Computed values

At the r2SCAN+rVV10 level, a surface Si atom (bonded to 2 Si and Ge, and to N of the adsorbate; 0.6 Å below the adsorbate-free surface's top heavy atom) beside intact adsorbed HNMe2 on bare Si0.5Ge0.5(100), with buckled dimers (p(2×2)) (coverage 0.82 per nm²) (remark: one random arrangement of the alloy) shows a smallest bond length d(Si–Si) of 2.36 Å, a longest Si–Si bond of 2.37 Å, a d_Si-Ge of 2.50 Å and a Si–N bond length to the adsorbate of 1.95 Å.